DFT results

Compound & Space group & System & Functional & Remark & Result \\
\hline
CdAl$_{2}$S$_{4}$ (cadmium aluminum sulfide) & P$\bar{4}$2m & - & DFT (r2SCAN) & - & lowest Γ-point phonon frequency excluding acoustic modes (imaginary reported as negative) 84.66 1/cm \\
HfRh$_{2}$Cu intermetallic & Fm$\bar{3}$m & - & SevenNet-l3i5 (machine-learned potential) & - & G$_{VRH}$ 40.27 GPa; VRH Young's modulus 112.3 GPa; stiffness matrix element C11 196.6 GPa; stiffness matrix element C12 168.3 GPa; stiffness matrix element C44 78.57 GPa; Poisson's ratio (Voigt–Reuss–Hill average) 0.395 \\
SiS$_{2}$F$_{5}$ & C2/m & - & rVV10 & - & theoretical E$_{g}$ 0.00 eV \\
Ga$_{3}$AlAs$_{3}$Bi & R3m & - & PET-MAD-S 1.6 (machine-learned potential) & - & G$_{VRH}$ 34.76 GPa; VRH Young's modulus 86.84 GPa; stiffness matrix element C11 107.6 GPa; stiffness matrix element C12 35.04 GPa; stiffness matrix element C13 28.56 GPa; stiffness matrix element C33 119.9 GPa \\
Zn$_{3}$InGaSe$_{6}$ (zinc indium gallium selenide) & R3m & - & DFT (r2SCAN) & doubtful: the cells may differ in a second way, such as a distortion that only some of them made, so their differences needn't come from the stated change & heat of formation -0.71 eV/atom \\
PtIr2Cu3 & P-6m2 & on the lattice of PtNi2Cu3 & DFT (r2SCAN) & - & mean nearest-neighbour distance 2.552 Å; mean distance between the iridium site and the 12 closest atoms 2.567 Å \\
SrPb3Se4 & Cmmm & - & HLE17 & - & theoretical minimum direct band gap 1.484 eV \\
Cs$_{2}$HOCl & P2$_{1}$/m & on the lattice of Rb2HOCl & DFT (r2SCAN) & without LO-TO splitting & highest Γ-point phonon frequency 3774 1/cm \\